We ran r2SCAN ΔSCF on r2SCAN+rVV10 geometries on a B atom (bonded to 3 Cl, and to O of the surface) of intact adsorbed BCl3 on (0001) face of wurtzite-structure ZnO after hydroxylation, carrying 5.6 OH bridges per nm² (surface concentration Γ = 0.92 nm⁻²) (remark: not checked against measurements; the slab has an unscreened polarization field; at best metastable, as a reacted form is lower; a bond of the surface opens) and found that its B 1s core-level shift with respect to B bound to 3 Cl atoms in gaseous BCl3 is -4.60 eV, its B 1s BE shift, initial-state part (reference: B bonded to 3 Cl in gas-phase BCl3) is -3.24 eV and its screening term in ΔEB(B 1s) relative to B bound to 3 Cl in BCl3(g) is -1.36 eV.
We ran r2SCAN ΔSCF on a defect pair of sulfur replacing nitrogen and a missing boron atom in cubic BN (charge -2, atom: B with 3 N at 1.55 to 1.56 Å and 1 S at 1.79 Å, 1.8 Å from the defect) (remark: such values missed their lab check, which had only other elements) and found that its B 1s binding energy shift with respect to the pristine bulk is -1.84 eV, its initial-state contribution to the B 1s core-level shift relative to the perfect crystal is -1.54 eV and its final-state contribution to the B 1s core-level shift relative to the perfect crystal is -0.30 eV.
We ran r2SCAN ΔSCF on r2SCAN+rVV10 geometries on a B atom (in B2H6; bonded to 4 H) of reacted B2H6 (rearranged) on pristine MgO (100) facet (surface concentration Γ = 0.71 nm⁻²) (remark: not checked against measurements; other products may be lower) and found that its B 1s XPS chemical shift referenced to the B atom bonded to B and 4 H in the free B2H6 molecule is -3.72 eV, its initial-state B 1s binding energy shift with respect to B bound to 4 H and another B in gaseous B2H6 is -2.00 eV and its ΔBE_final-state(B 1s) vs. B bonded to 4 H and B in B2H6(g) is -1.72 eV.
When As on Ga's site next to B on Ga's site in zinc-blende GaAs (space group F-43m) (charge +2, atom: B with 4 As at 2.15 to 2.20 Å, part of the defect) is calculated with r2SCAN ΔSCF (remark: such values missed their lab check, which had only other elements; one k-point can split like atoms by about 0.3 eV), the B 1s core-level shift with respect to B_Ga in the 0 charge state is 0.51 eV, the initial-state B 1s binding-energy shift with respect to the B_Ga defect with charge 0 is 0.52 eV and the B 1s XPS shift due to final-state effects (referenced to boron substituting for gallium in the 0 charge state) is -0.01 eV.
When a defect pair of boron replacing aluminum and magnesium replacing aluminum in wurtzite AlN (space group P63mc) (charge -1, atom: B with 4 N at 1.59 to 1.73 Å, part of the defect) is calculated with r2SCAN ΔSCF (remark: such values missed their lab check, which had only other elements), the B 1s core-level shift with respect to B_Al in the 0 charge state is -0.61 eV, the initial-state B 1s binding-energy shift with respect to the B_Al defect with charge 0 is -0.63 eV and the B 1s XPS shift due to final-state effects (referenced to boron substituting for aluminum in the 0 charge state) is 0.02 eV.
When a B atom (in BCl2; bonded to 2 Cl, and to C of the surface) of reacted BCl3 (split into BCl2 (on C and Si) and Cl (on Si)) on clean (11-20) surface of the 4H polytype of SiC (surface concentration Γ = 0.93 nm⁻²) is calculated with r2SCAN ΔSCF on r2SCAN+rVV10 geometries (remark: not checked against measurements; other products may be lower; less sure, as electrons probably drifted into a level that the hole pulls down), the B 1s core-level shift with respect to B bound to 3 Cl atoms in gaseous BCl3 is -3.00 eV and the screening term in ΔEB(B 1s) relative to B bound to 3 Cl in BCl3(g) is -3.02 eV.